DFT results

Calculations on CsKNiAs2 [Cmcm] with r2SCAN meta-GGA yield a crystal density of 4.18 g/cm3, a decomposition energy ΔEd (compound minus competing phases) of 43 meV/atom and a cohesive energy of the solid of 2.90 eV atom⁻¹.